DFT results

Q: What does SevenNet-l3i5 (machine-learned potential) give for orthorhombic ZnCs2Cl2F3 (space group Cmmm) (remark: doubtful: the cell and its end members may not have kept one structure)?
A: The ΔE_mix vs. P4/mmm Cs2ZnF5 and P4/mmm Cs2ZnCl5 is -53.54 meV per atom.